DFT results

| formula | space group | functional | largest magnetic moment from the spin density integrated over an atomic sphere [μ_B] |
|---|---|---|---|
| AmCu2Sr2TlO7 | #25 | r²SCAN+U | 5.43 |
| Sc3Cu4 | I4/mmm | r2SCAN meta-GGA | 0.30 |